Simulation summary

[r2SCAN+U] nickel(II) tellurite [P6₃22], neutral vacancy on the oxygen sublattice: ΔM_tot per vacancy = 0.00 μ_B
[r2SCAN] Ni₂Si₃Zr₃ (1 0 2) [Pnma], non-spin-polarized: workfunction = 3.64 eV
[r2SCAN] CaO₄Re [I4₁/a]: cell volume per atom = 13.1 A^3/atom
[r2SCAN] LuGe2 [Cmcm]: mean energy for a set of vacant lattice sites = 1.57 eV
[r2SCANh] La16ZnPdIn14O48 [P-1]: net magnetization = 0.00 μ_B/atom
[r2SCAN] Al₂La₉N₈Sr [P4mm]: cell volume per atom = 20.5 A^3/atom
[r2SCAN] GeHfNb [P6₃/mmc]: density = 10.71 g/cm3, E_compound − E_competing phases = 246 meV atom⁻¹, atomization energy per atom = 6.01 eV per atom, DOS(EF) = 0.66 per eV per atom
[the study of doping limits (r2SCAN, against HSE06's band edges)] Cd₂InLiTe₄ [I4̄]: p-type doping limit above the VBM = 0.63 eV, EC − EF at the n-type doping limit = 0.24 eV
[r2SCAN] Cu₂InS₃ [Cc]: calculated E_gap = 0.00 eV
[r2SCAN] NaRhSi [P4/nmm]: cell volume per atom = 18.4 A^3/atom
[HSE06] LiMg15Al2Te18 [P-1]: calculated E_gap = 2.39 eV
[RPBE] ordered RhIn₀.₈Al₀.₂ (3 1 2̄) [C2/m]: O adsorption energy (RPBE) = 0.28 eV, ΔE_CO* (RPBE) = -1.58 eV, RPBE adsorption energy of O relative to that of CO = 1.86 eV
[derived from HSE06, and from the study of doping limits (r2SCAN, against HSE06's band edges)] CaF₂NRbSr [P3m1]: Fermi energy range ΔEF between the two doping limits = 0.18 eV
[r2SCAN] ScB4 [P4/mbm], (221) surface: r2SCAN-calculated oxygen adsorption energy ΔE_O = -2.76 eV
[r2SCAN, against HSE06's band edges] Al₆Mg₄O₁₂S [I4̄3m], vacancy on the sulfur sublattice: donor ionization energy ΔED from the conduction band edge = 2.03 eV, depth of the defect's deepest level from the nearer band edge = 2.75 eV
[r2SCAN] Y15ThO24 [R-3] (remark: the magnetic order is undecided): net magnetization = 0.03 μ_B/atom